First-principles data

Gd1 Ge2 Ta2 (P4/mmm, #123) by r²SCAN → max. atomic moment 7.11 Bohr magnetons, net magnetization 0.85 T, modulus of the electron spin polarization P(EF) 3 %, E(lowest non-FM order) − E(FM) 1 meV per magnetic atom
B3 C2 Gd2 (Cmmm, #65) by r²SCAN → max. atomic moment 6.99 Bohr magnetons, net magnetization 0.00 T, modulus of the electron spin polarization P(EF) 0.0 %, E(lowest non-FM order) − E(FM) -4 meV per magnetic atom
Cs2 Ni1 O3 (Cmc2_1, #36) by r2SCAN+rVV10 → max. atomic moment 1.96 Bohr magnetons, net magnetization 0.35 T
Ir1 Li3 O4 (C2/m, #12) by r²SCAN → max. atomic moment 0.78 Bohr magnetons, net magnetization 0.00 T, E(lowest non-FM order) − E(FM) -12 meV per magnetic atom
Cu1 S2 Ti1 (P3m1, #156) by r²SCAN → max. atomic moment 0.78 Bohr magnetons, net magnetization 0.17 T, modulus of the electron spin polarization P(EF) 100 %, E(lowest non-FM order) − E(FM) 6.5 meV per magnetic atom
C14 ScMn2 (P63/mmc) by GGA-PBE → max. atomic moment 1.65 Bohr magnetons, net magnetization 0.00 T, modulus of the electron spin polarization P(EF) 0.0 %, E(lowest non-FM order) − E(FM) -40 meV per magnetic atom
Bi2 Cl1 Eu1 O4 (P4/mmm, #123) by GGA-PBE → max. atomic moment 6.01 Bohr magnetons, net magnetization 0.00 T, E(lowest non-FM order) − E(FM) -6 meV per magnetic atom
Al2 Mg1 Mn1 O6 (R3, #146) by r2SCAN+U (remark: the magnetic order is undecided) → max. atomic moment 2.64 Bohr magnetons, net magnetization 0.39 T, E(lowest non-FM order) − E(FM) 0.0 meV per magnetic atom
B6 Eu1 Nb2 (P6/mmm, #191) by r²SCAN → max. atomic moment 6.54 Bohr magnetons, net magnetization 0.00 T, modulus of the electron spin polarization P(EF) 0.0 %, E(lowest non-FM order) − E(FM) -19 meV per magnetic atom
Fe2 O6 Sb1 V1 (P1, #1) by r2SCAN+U → max. atomic moment 3.41 Bohr magnetons, net magnetization 0.63 T
Li3TiCl6 (Pmma) by r²SCAN → max. atomic moment 0.74 Bohr magnetons, net magnetization 0.00 T, E(lowest non-FM order) − E(FM) -16 meV per magnetic atom
Li2 O3 Tc1 (C2/c, #15) by r²SCAN → max. atomic moment 1.57 Bohr magnetons, net magnetization 0.00 T
Co5 Fe3 Ti4 (P-6m2, #187) by r²SCAN → max. atomic moment 2.46 Bohr magnetons, net magnetization 0.75 T, modulus of the electron spin polarization P(EF) 35 %
Na1 Ni2 S4 V1 (P-42m, #111) by r²SCAN (remark: the magnetic order is undecided) → max. atomic moment 0.79 Bohr magnetons, net magnetization 0.00 T, modulus of the electron spin polarization P(EF) 0.0 %
CsPb (Pm-3m) by GGA-PBE → max. atomic moment 1.81 Bohr magnetons, net magnetization 0.27 T
ZrCu (Pm-3m) by r²SCAN → max. atomic moment 0.41 Bohr magnetons, net magnetization 0.26 T, modulus of the electron spin polarization P(EF) 3 %